Crystal & Space group & Method & Average volume per atom [Å3/atom] \\
\hline
Pd3PAs & Pmm2 & GGA-PBE & 18.8 \\